First-principles data

crystal  case  theory  remark  result
α-quartz SiO2(10-10) with 7.6 vicinal silanols per nm²  etch step (*O)SiF3 + HF(g) + NH3(g) → *OH + NH3(g) + SiF4(g) (HF breaking the last Si-O back bond, with NH3 as the proton's relay; once the site has reacted with 2 HF), 1.31 nm² cell  transition-state theory on HSE06-D3(BJ)//r2SCAN+rVV10  r2SCAN+rVV10 missed its lab check on barriers; a higher saddle may lie on the way; a proton is already shared or passed in the adsorbed state; the products lie above the transition state  decadic logarithm of the barrier-crossing rate constant in s⁻¹ from the adsorbed state at 25 °C -12.5; decadic logarithm of the barrier-crossing rate constant in s⁻¹ from the adsorbed state at 250 °C -1.7; decadic logarithm of the barrier-crossing rate constant in s⁻¹ from the adsorbed state at 600 °C 4.1
amorphous Si3N4 surface terminated with 4.3 NH2 and 4.3 NH per nm²  etch step (*N)3Si(OH) + H2O(g) + H2O(g) → (*N)2Si(OH)2 + *NH + H2O(g) (H2O breaking the Si-N back bond, with a second H2O as the proton's relay), Si site with initial bond lengths Si-O 1.65 Å and Si-N 1.74, 1.75, 1.77 Å, breaking the 1.75 Å bond, 1.16 nm² cell  transition-state theory on RPBE//r2SCAN+rVV10  r2SCAN+rVV10 missed its lab check on barriers; a lower path may exist; its edge-sharing tetrahedra may be unusually reactive; one patch of a glass that a learned potential made; one site of one small amorphous model; the surface is metastable, as it has a lower form  decadic logarithm of the barrier-crossing rate constant in s⁻¹ from the adsorbed state at 25 °C -38.8; decadic logarithm of the barrier-crossing rate constant in s⁻¹ from the adsorbed state at 250 °C -17.7
otherwise H-terminated Ge(001)-(2×1)  reaction GeH2* → Ge* + H2(g) (elimination from an adsorbed fragment; the group's H leaves with one of its own H atoms) bridging the two atoms of one dimer (Ge and Ge), 2.56 nm² surface cell  transition-state theory on HSE06-D3(BJ)//r2SCAN+rVV10 with a CCSD(T) cluster correction  not checked against measurements; the surface rearranged as it relaxed  common logarithm of the reaction rate constant over the barrier (s⁻¹) at T = 300 °C 2.8; common logarithm of the reaction rate constant over the barrier (s⁻¹) at T = 400 °C 4.3; common logarithm of the reaction rate constant over the barrier (s⁻¹) at T = 500 °C 5.5